First-principles data

Task: estimate the DFT (r2SCAN) result for Cu1 Hf1 Mg1 Pd1 [F-43m, No. 216].
Answer: average net Bader charge per Mg atom 1.57 e, average net Bader charge per Hf atom 1.55 e, average net Bader charge per Pd atom -1.94 e and average net Bader charge per Cu atom -1.18 e

Q: What does DFT (r2SCAN) give for B2 Co5 In1 Mg2 [P4/mbm, No. 127]?
A: The product of resistivity and electron mean free path along the least favourable axis is 48.6 ×10⁻¹⁶ Ω m².

Q: What does r2SCAN+U give for Mn2 O7 Sb2 [Fd-3m, No. 227]?
A: The electron DOS effective mass is 0.31 mₑ, the conduction-band effective DOS at room temperature is 4.4e+18 cm⁻³, the gap to the next-higher conduction band in the same spin channel is 1.79 eV, the effective mass of holes is 14 mₑ, the hole density-of-states effective mass is 7.1 mₑ and the NV (300 K) is 4.7e+20 cm⁻³.

Q: What does r2SCAN+rVV10 give for Cl5 I1 Tl6 [C2/m, No. 12]?
A: The Vzz at the I nucleus is 3.72 ×10²¹ V/m², the asymmetry parameter of the electric field gradient at I is 0.65, the absolute value of eQV_zz/h at the iodine nucleus is 62.0 MHz and the frequency of the uppermost I NQR line is 17.4 MHz.

Q: What does DFT (r2SCAN) give for Fe1 V5 [Cmmm, No. 65]?
A: The optical reflectivity R at 450 nm is 55 %, the optical reflectivity R at 550 nm is 63 %, the optical reflectivity R at 633 nm is 66 % and the optical reflectivity R at 650 nm is 66 %.

Task: estimate the DFT (r2SCAN) result for Ca2 In1 P3 Pt7 [I-4m2, No. 119].
Answer: calculated Eg (with SOC) 0.00 eV

Q: What does DFT (r2SCAN) give for Ho(OH)3 [P63/m]?
A: The electron eff. mass (ab plane) is 0.61 mₑ and the electron effective mass along c is 0.55 mₑ.

Q: What does hybrid DFT (HSE06) give for Cl6 K2 W1 [C2/m, No. 12]?
A: The calculated band gap Eg is 1.30 eV.

Q: What does r2SCAN+U give for Br6 Ga2 Np1 Tl1 [P2_1/c, No. 14]?
A: The average net Bader charge per Tl atom is 0.72 e, the average net Bader charge per Ga atom is 0.69 e, the average net Bader charge per Np atom is 1.99 e and the average net Bader charge per Br atom is -0.68 e.

Q: What does DFT (r2SCAN) give for Au2 Ca1 Zn5 [Immm, No. 71]?
A: The CIELAB lightness L* is 89, the CIELAB a* is -1, the CIELAB yellow-blue coordinate b* is 0.00 and the metric chroma C*ab is 1.

Task: estimate the DFT (r2SCAN) result for Au4 Ba3 Ga2 [C2/m, No. 12].
Answer: interband imaginary permittivity ε″ at 3 eV 3.8 and interband imaginary permittivity ε″ at 5 eV 6.6

Q: What does DFT (r2SCAN) give for In1 Pd1 Pt1 Y1 [P-6m2, No. 187] (remark: metallic, and in good metals electrons carry most of the heat)?
A: The B/G ratio is 3.21, the longitudinal wave velocity is 4.07 km/s, the transverse sound velocity is 1.91 km/s, the mean sound velocity vm is 2.15 km/s, the ΘD is 235 K and the amorphous limit of the lattice thermal conductivity is 0.59 W/m·K.